[hybrid DFT (HSE06)] hexagonal BN, (C_N–Mg_B) defect complex (remark: C_N–Mg_B(-2) has rearranged away from the named sites): Eb for C_N^-1 + Mg_B^-1 ⇌ (C_N–Mg_B)^-2 (> 0 is attractive) = 0.43 eV
[hybrid DFT (HSE06)] bixbyite In2O3 [Ia-3], Si on In's site next to a vacancy of In: Eb for n-type limit, EF = Ec (> 0 is attractive) = 1.71 eV, Eb for neutral pair from neutral constituents (> 0 is attractive) = 1.89 eV